Computed values

NaBiSe<sub>2</sub> (001) (Fd-3m, No. 227), 15.1-Å-thick slab
functional: DFT-LDA
ionization potential: 5.10 eV

ordered Ga<sub>0.5</sub>Al<sub>0.5</sub>P (11-20) (R3m, No. 160), 7.8-Å-thick slab
functional: WC
ionization potential: 5.43 eV

orthorhombic tridymite (silica) (C222<sub>1</sub>, No. 20), (110) surface, 13.2-Å-thick slab
functional: DFT (PBE)
ionization potential: 6.49 eV
experiment: SiO2 (amorphous): ionisation energy 9.4 eV

ordered In<sub>0.75</sub>Al<sub>0.25</sub>P (11-20) (P3m1, No. 156), 10.2-Å-thick slab
functional: HSE06@PBE
ionization potential: 5.78 eV